Calculated properties

Cu<sub>2</sub>RhZn<sub>3</sub> (P4/mmm, #123) was studied in MACE-MPA-0 (machine-learned potential), where its volume equals 13.3 Å^3/atom.